Computed values

Task: estimate the transition-state theory with Eckart tunneling on ωB97M-V//ωB97X-D3(BJ) result for SiH<sub>2</sub>Cl<sub>2</sub> + Si<sub>2</sub>H<sub>6</sub> → SiH<sub>3</sub>SiHCl<sub>2</sub> + SiH<sub>4</sub> (silylation, gas phase) (remark: not checked against measurements).
Answer: log10 of the reaction probability per collision (100 °C, high-pressure limit) -40.6, log10 of the reaction probability per collision (200 °C, high-pressure limit) -33.2, log10 of the reaction probability per collision (300 °C, high-pressure limit) -28.3 and log10 of the reaction probability per collision (400 °C, high-pressure limit) -24.8

Task: estimate the transition-state theory on r2SCAN+rVV10 result for the reaction Mo(MeCp)(CO)2(NO) → O* + C8H7MoNO2* (Mo(MeCp)(CO)2(NO) = dicarbonyl(methylcyclopentadienyl)(nitrosyl)molybdenum) at a full inhibitor layer of acetylacetone (enol) (bound by Hacac → C5H7O2* + ½ H2; 3.4 per nm²) on TiN(100) (clean surface) (1.78 nm² cell, gas at 10 Pa) (remark: not checked against measurements; with estimated vibrations).
Answer: log10 of the reaction probability per collision (250 °C) -19.8

Task: estimate the transition-state theory on r2SCAN+rVV10 result for the reaction MoO2Cl2 → MoO2Cl* + Cl* at a full inhibitor layer of isopropanol (bound by iPrOH → C3H7O* + ½ H2; 3.9 per nm²) on clean Mo(110) (1.54 nm² cell, gas at 10 Pa) (remark: not checked against measurements; an upper limit; the inhibitors move aside, over an unknown barrier; with estimated vibrations).
Answer: log10 of the reaction probability per collision (400 °C) 0.0

Task: estimate the transition-state theory on r2SCAN+rVV10 result for the reaction HfCpCl3 → Hf(C5H5)Cl2* + Cl* (HfCpCl3 = trichloro(cyclopentadienyl)hafnium) on bare C54-phase TiSi<sub>2</sub>(001) (1.57 nm² cell, gas at 10 Pa) (remark: this method missed its lab check on sticking probabilities; an upper limit; no saddle was found; the slab has a lower form).
Answer: log10 of the reaction probability per collision (250 °C) 0.0

Q: What does transition-state theory with Eckart tunneling on ωB97M-V//ωB97X-D3(BJ) give for the gas-phase reaction Ru(chd)(CO)2 + SiH3OH → RuH(OSiH3)(chd)(CO)2 (second reactant: a molecular model of a lone silanol, in its smallest model; surface modeled: silica; chd: 1,3-cyclohexadiene) (remark: not checked against measurements)?
A: The log10 of the reaction probability per collision (100 °C, high-pressure limit) is -16.0, the log10 of the reaction probability per collision (200 °C, high-pressure limit) is -14.0, the log10 of the reaction probability per collision (300 °C, high-pressure limit) is -12.6 and the log10 of the reaction probability per collision (400 °C, high-pressure limit) is -11.6.

Task: estimate the transition-state theory with Eckart tunneling on ωB97M-V//ωB97X-D3(BJ) result for the gas-phase reaction Al(CH3CH(CH3)O)(CH3)2 + Si(OOH)(OSiH3)3 → Al(OOSi(OSiH3)3)(CH3CH(CH3)O)(CH3) + CH4 (second reactant: a molecular model of a hydroperoxide; surface modeled: silica) (remark: not checked against measurements; another of the model's groups binds in the highest saddle, which may lie too low; overstated, as the saddle lies below the reactants).
Answer: log10 of the reaction probability per collision (100 °C, high-pressure limit) -6.7, log10 of the reaction probability per collision (200 °C, high-pressure limit) -7.4, log10 of the reaction probability per collision (300 °C, high-pressure limit) -7.7 and log10 of the reaction probability per collision (400 °C, high-pressure limit) -8.0

Task: estimate the transition-state theory on optB88-vdW//r2SCAN+rVV10 result for the reaction [C2H5O]* + MoO2Cl2 → Cl* + [C2H5O]MoO2Cl at a full inhibitor layer of ethanol (bound by EtOH + OH* → C2H5O* + H2O; 4.1 per nm²), less one molecule per cell, on amorphous TiO2 with 4.1 OH per nm² (1.46 nm² cell, gas at 10 Pa) (remark: not checked against measurements; no saddle was found; one patch of a glass that a learned potential made; the products lie above the transition state; with estimated vibrations).
Answer: log10 of the reaction probability per collision (400 °C) -0.2

Task: estimate the transition-state theory on ωB97M-V//r2SCAN+rVV10 result for the reaction O-H* + BCl3 → O-BCl2* + HCl on OH-terminated amorphous HfO<sub>2</sub> (6.7 OH nm⁻²) (1.19 nm² cell, gas at 10 Pa) (remark: r2SCAN+rVV10 missed its lab check on sticking probabilities; one patch of a glass that a learned potential made; the products lie above the transition state; the saddle covers only an earlier part of the step; with estimated vibrations).
Answer: log10 of the reaction probability per collision (250 °C) 0.0

Task: estimate the transition-state theory with Eckart tunneling on ωB97M-V//ωB97X-D3(BJ) (ωB97X-V for some structures) result for the gas-phase ligand-exchange reaction MoCl<sub>5</sub> + SiH<sub>2</sub>Cl<sub>2</sub> → MoHCl<sub>4</sub> + SiHCl<sub>3</sub> (remark: not checked against measurements).
Answer: log10 of the reaction probability per collision (100 °C, high-pressure limit) -12.5, log10 of the reaction probability per collision (200 °C, high-pressure limit) -11.2, log10 of the reaction probability per collision (300 °C, high-pressure limit) -10.3 and log10 of the reaction probability per collision (400 °C, high-pressure limit) -9.6

Task: estimate the transition-state theory on rev-vdW-DF2//r2SCAN+rVV10 result for the reaction Hf(NMe2)4 → C8H23HfN4* + H* (by C-H scission; Hf(NMe2)4 = tetrakis(dimethylamido)hafnium) at a full inhibitor layer of CF3COOH (bound by CF3COOH → C2OF3* + O* + ½ H2; 3.4 per nm²) on bare W(110) (1.48 nm² cell, gas at 10 Pa) (remark: not checked against measurements; from a constrained structure, not a true saddle; with estimated vibrations).
Answer: log10 of the reaction probability per collision (250 °C) 0.0

Task: estimate the transition-state theory with Eckart tunneling on ωB97M-V//ωB97X-D3(BJ) result for the gas-phase reaction Hf(CH3)2Cp2 + Si(OH)(NH2)3 → Hf(OSi(NH2)3)(CH3)2Cp + CpH (second reactant: a molecular model of a silanol on nitride; surface modeled: silicon nitride) (remark: not checked against measurements; part of the path wasn't followed, so the barrier may be higher).
Answer: log10 of the reaction probability per collision (100 °C, high-pressure limit) -15.3, log10 of the reaction probability per collision (200 °C, high-pressure limit) -13.7, log10 of the reaction probability per collision (300 °C, high-pressure limit) -12.6 and log10 of the reaction probability per collision (400 °C, high-pressure limit) -11.8

Q: What does transition-state theory on rev-vdW-DF2//r2SCAN+rVV10 give for the reaction SiH3(NiPr2) → SiH2(NiPr2)* + H* (SiH3(NiPr2) = (diisopropylamino)silane) on clean Ru(0001) (1.01 nm² cell, gas at 10 Pa) (remark: this method missed its lab check on sticking probabilities; a lower, reacted state exists; an upper limit; no saddle was found)?
A: The log10 of the reaction probability per collision (250 °C) is 0.0.

Task: estimate the transition-state theory with Eckart tunneling on ωB97M-V//ωB97X-D3(BJ) result for the gas-phase silylation Co(tmeda)Cl2 + Si2H6 → Co(tmeda)(SiH3)Cl + SiH3Cl (tmeda: tetramethylethylenediamine) (remark: not checked against measurements).
Answer: log10 of the reaction probability per collision (100 °C, high-pressure limit) -24.3, log10 of the reaction probability per collision (200 °C, high-pressure limit) -20.5, log10 of the reaction probability per collision (300 °C, high-pressure limit) -18.0 and log10 of the reaction probability per collision (400 °C, high-pressure limit) -16.2

Q: What does transition-state theory on optB88-vdW//r2SCAN+rVV10 give for the reaction O-H* + Mo(NtBu)2(NMe2)2 → O-Mo(NtBu)2(NMe2)* + HNMe2 (Mo(NtBu)2(NMe2)2 = bis(tert-butylimido)bis(dimethylamido)molybdenum) on OH-terminated amorphous Ta<sub>2</sub>O<sub>5</sub> (4.7 OH nm⁻²) (1.27 nm² cell, gas at 10 Pa) (remark: r2SCAN+rVV10 missed its lab check on sticking probabilities; a lower, reacted state exists; an upper limit; no saddle was found; one patch of a glass that a learned potential made; the slab has a lower form)?
A: The log10 of the reaction probability per collision (250 °C) is 0.0.

Task: estimate the transition-state theory with Eckart tunneling on ωB97M-V//ωB97X-D3(BJ) result for the gas-phase abstraction CuI + SiH3 → Cu + SiH3I (remark: not checked against measurements; overstated, as the saddle lies below the reactants).
Answer: log10 of the reaction probability per collision (100 °C, high-pressure limit) 0.0, log10 of the reaction probability per collision (200 °C, high-pressure limit) -0.1, log10 of the reaction probability per collision (300 °C, high-pressure limit) -0.4 and log10 of the reaction probability per collision (400 °C, high-pressure limit) -0.7

Task: estimate the transition-state theory with Eckart tunneling on ωB97M-V//ωB97X-D3(BJ) result for the gas-phase oxidative addition RuCl2(CO)2 + Si2H6 → Ru(SiH3)2Cl2(CO)2 (remark: this method missed its lab check on rates; needs a change of spin, so may be far slower; may be far slower at low pressure; a path in another spin may be far faster).
Answer: log10 of the reaction probability per collision (100 °C, triplet path, high-pressure limit) -11.8, log10 of the reaction probability per collision (200 °C, triplet path, high-pressure limit) -10.3, log10 of the reaction probability per collision (300 °C, triplet path, high-pressure limit) -9.3 and log10 of the reaction probability per collision (400 °C, triplet path, high-pressure limit) -8.6

Q: What does transition-state theory on ωB97M-V//r2SCAN+rVV10 give for the reaction O-H* + Zr(NMe2)4 → O-Zr(NMe2)3* + HNMe2 (Zr(NMe2)4 = tetrakis(dimethylamido)zirconium) on methylated amorphous SiO2 (a model of SiOCH), with 2.8 Si-CH3 and 1.4 OH per nm² (1.45 nm² cell, gas at 10 Pa) (remark: r2SCAN+rVV10 missed its lab check on sticking probabilities; an upper limit; no saddle was found; one patch of a glass that a learned potential made; the slab may have a lower form)?
A: The log10 of the reaction probability per collision (250 °C) is 0.0.

Task: estimate the transition-state theory on r2SCAN+rVV10 result for the reaction MoF6 → MoF5* + F* at a full inhibitor layer of bis(dimethylamino)dimethylsilane (bound by SiMe2(NMe2)2 + H* → SiC4H12N* + C2H7N; 1.8 per nm²) on OH-terminated amorphous Al<sub>2</sub>O<sub>3</sub> (7.2 OH nm⁻²) (1.11 nm² cell, gas at 10 Pa) (remark: not checked against measurements; from a constrained structure, not a true saddle; one patch of a glass that a learned potential made; other bonds change too; the slab has a lower form; the top may be a constrained point on the way into the layer; with estimated vibrations).
Answer: log10 of the reaction probability per collision (400 °C) -2.1

Q: What does transition-state theory on HSE06-D3(BJ)//r2SCAN+rVV10 give for the reaction [C5H7O2]* + Ru(chd)(CO)3 → [C5H7O2]Ru(chd)(CO)2* + CO (Ru(chd)(CO)3 = tricarbonyl(1,3-cyclohexadiene)ruthenium) at a full inhibitor layer of acetylacetone (enol) (bound by Hacac + NH2* → C5H7O2* + NH3; 3.4 per nm²) on a-Si<sub>3</sub>N<sub>4</sub> surface bearing 4.3 NH<sub>2</sub> groups and 4.3 NH groups per nm² (1.16 nm² cell, gas at 10 Pa) (remark: not checked against measurements; its edge-sharing tetrahedra may be unusually reactive; no saddle was found; one patch of a glass that a learned potential made; the products lie above the transition state; the slab has a lower form; with estimated vibrations)?
A: The log10 of the reaction probability per collision (250 °C) is -11.6.

Task: estimate the transition-state theory on optB88-vdW//r2SCAN+rVV10 result for the reaction O-H* + Mo(NtBu)2(NMe2)2 → O-Mo(NtBu)2(NMe2)* + HNMe2 (Mo(NtBu)2(NMe2)2 = bis(tert-butylimido)bis(dimethylamido)molybdenum) on a-MoO<sub>3</sub> with 4.1 OH/nm² (Mo native oxide model) (1.46 nm² cell, gas at 10 Pa) (remark: r2SCAN+rVV10 missed its lab check on sticking probabilities; an upper limit; no saddle was found; one patch of a glass that a learned potential made).
Answer: log10 of the reaction probability per collision (250 °C) 0.0

Q: What does transition-state theory on r2SCAN+rVV10 give for the reaction N-H* + BCl3 → N-BCl2* + HCl on NH<sub>2</sub>/OH/NH-terminated amorphous Si<sub>2</sub>N<sub>2</sub>O (1.7, 3.4 and 3.4 groups/nm², respectively) (1.18 nm² cell, gas at 10 Pa) (remark: this method missed its lab check on sticking probabilities; its edge-sharing tetrahedra may be unusually reactive; one patch of a glass that a learned potential made; the slab has a lower form; with estimated vibrations)?
A: The log10 of the reaction probability per collision (250 °C) is 0.0.

Task: estimate the transition-state theory with Eckart tunneling on ωB97M-V//ωB97X-D3(BJ) result for the gas-phase ligand-exchange reaction MoO<sub>2</sub>Br<sub>2</sub> + Si<sub>2</sub>H<sub>6</sub> → MoH(O)<sub>2</sub>Br + SiH<sub>3</sub>SiH<sub>2</sub>Br (remark: not checked against measurements).
Answer: log10 of the reaction probability per collision (100 °C, high-pressure limit) -20.6, log10 of the reaction probability per collision (200 °C, high-pressure limit) -17.3, log10 of the reaction probability per collision (300 °C, high-pressure limit) -15.2 and log10 of the reaction probability per collision (400 °C, high-pressure limit) -13.7

Task: estimate the transition-state theory with Eckart tunneling on ωB97M-V//ωB97X-D3(BJ) result for the gas-phase oxidative addition Ir(CH2CHCH2)(CO)2 + HCl → IrH(CH2CHCH2)Cl(CO)2 (remark: this method missed its lab check on rates; may be far slower at low pressure).
Answer: log10 of the reaction probability per collision (100 °C, high-pressure limit) -9.6, log10 of the reaction probability per collision (200 °C, high-pressure limit) -8.4, log10 of the reaction probability per collision (300 °C, high-pressure limit) -7.6 and log10 of the reaction probability per collision (400 °C, high-pressure limit) -7.1

Task: estimate the transition-state theory with Eckart tunneling on ωB97M-V//ωB97X-D3(BJ) result for the gas-phase abstraction Ru(CH2CHCHCH2)(PhEt) + OH → Ru(cyclo[C(CHCH3)CHCHCHCHCH])(CH2CHCHCH2) + H2O (PhEt: ethylbenzene) (remark: not checked against measurements; in ωB97M-V at 300 °C it's limited by collisions, so only an upper bound; overstated, as the saddle lies below the reactants).
Answer: log10 of the reaction probability per collision (100 °C, high-pressure limit) 0.0, log10 of the reaction probability per collision (200 °C, high-pressure limit) 0.0, log10 of the reaction probability per collision (300 °C, high-pressure limit) -0.2 and log10 of the reaction probability per collision (400 °C, high-pressure limit) -0.4

Task: estimate the transition-state theory with Eckart tunneling on ωB97M-V//ωB97X-D3(BJ) result for the gas-phase protolysis Rh(Me-amd)(CO)2 + HCl → RhCl(CO)2 + HMe-amd (HMe-amd: N,N'-dimethylacetamidine, Me-amd: N,N'-dimethylacetamidinate) (remark: this method missed its lab check on rates; overstated, as the saddle lies below the reactants; the pair may be trapped as a complex).
Answer: log10 of the reaction probability per collision (100 °C, high-pressure limit) -3.8, log10 of the reaction probability per collision (200 °C, high-pressure limit) -2.9, log10 of the reaction probability per collision (300 °C, high-pressure limit) -3.2 and log10 of the reaction probability per collision (400 °C, high-pressure limit) -3.4

Q: What does transition-state theory on r2SCAN+rVV10 give for the reaction HfI4 → HfI3* + I* at a full inhibitor layer of ethanol (bound by EtOH → C2H5O* + ½ H2; 4.7 per nm²) on clean Cu(111) (1.48 nm² cell, gas at 10 Pa) (remark: not checked against measurements; from a constrained structure, not a true saddle; includes a rearrangement of the surface; the inhibitors move aside, over an unknown barrier; with estimated vibrations)?
A: The log10 of the reaction probability per collision (250 °C) is 0.0.

Task: estimate the transition-state theory with Eckart tunneling on ωB97M-V//ωB97X-D3(BJ) result for the metathesis reaction RuF₅ + SiH₂Cl₂ → RuHF₄ + SiHCl₂F in the gas phase (remark: not checked against measurements; overstated, as the saddle lies below the reactants).
Answer: log10 of the reaction probability per collision (100 °C, high-pressure limit) 0.0, log10 of the reaction probability per collision (200 °C, high-pressure limit) -0.6, log10 of the reaction probability per collision (300 °C, high-pressure limit) -1.4 and log10 of the reaction probability per collision (400 °C, high-pressure limit) -2.0

Q: What does transition-state theory with Eckart tunneling on ωB97M-V//ωB97X-D3(BJ) give for the RuF₄ + HF abstraction channel of the gas-phase H + RuF₅ reaction (remark: not checked against measurements; overstated, as the saddle lies below the reactants)?
A: The log10 of the reaction probability per collision (100 °C, high-pressure limit) is 0.0, the log10 of the reaction probability per collision (200 °C, high-pressure limit) is -0.2, the log10 of the reaction probability per collision (300 °C, high-pressure limit) is -0.4 and the log10 of the reaction probability per collision (400 °C, high-pressure limit) is -0.7.

Task: estimate the transition-state theory with Eckart tunneling on ωB97M-V//ωB97X-D3(BJ) result for the SiF<sub>3</sub> + HF abstraction channel of the gas-phase H + SiF<sub>4</sub> reaction.
Answer: log10 of the reaction probability per collision (100 °C, high-pressure limit) -26.7, log10 of the reaction probability per collision (200 °C, high-pressure limit) -21.3, log10 of the reaction probability per collision (300 °C, high-pressure limit) -17.8 and log10 of the reaction probability per collision (400 °C, high-pressure limit) -15.3

Q: What does transition-state theory with Eckart tunneling on ωB97M-V//ωB97X-D3(BJ) give for the gas-phase abstraction Ru(C6H6)(chd) + CH3 → Ru(cyclo[CH2CHCHCHCHCH])(C6H6) + CH4 (chd: 1,3-cyclohexadiene) (remark: not checked against measurements)?
A: The log10 of the reaction probability per collision (100 °C, high-pressure limit) is -8.9, the log10 of the reaction probability per collision (200 °C, high-pressure limit) is -8.1, the log10 of the reaction probability per collision (300 °C, high-pressure limit) is -7.5 and the log10 of the reaction probability per collision (400 °C, high-pressure limit) is -7.0.

Task: estimate the transition-state theory with Eckart tunneling on ωB97M-V//ωB97X-D3(BJ) result for the gas-phase protolysis NiCp2 + HCl → NiCpCl + CpH (remark: this method missed its lab check on rates; part of the path wasn't followed, so the barrier may be higher).
Answer: log10 of the reaction probability per collision (100 °C, high-pressure limit) -11.0, log10 of the reaction probability per collision (200 °C, high-pressure limit) -9.3, log10 of the reaction probability per collision (300 °C, high-pressure limit) -8.2 and log10 of the reaction probability per collision (400 °C, high-pressure limit) -7.4

Q: What does transition-state theory with Eckart tunneling on ωB97M-V//ωB97X-D3(BJ) give for IrCl₃ + H₂ → IrH₂Cl₃ (gas phase, oxidative addition) (remark: this method missed its lab check on rates; a lower saddle may exist; needs a change of spin, so may be far slower; overstated, as the saddle lies below the reactants; may be far slower at low pressure; strong spin-orbit coupling is left out)?
A: The log10 of the reaction probability per collision (100 °C, triplet path, high-pressure limit) is -2.5, the log10 of the reaction probability per collision (200 °C, triplet path, high-pressure limit) is -2.6, the log10 of the reaction probability per collision (300 °C, triplet path, high-pressure limit) is -2.6 and the log10 of the reaction probability per collision (400 °C, triplet path, high-pressure limit) is -2.6.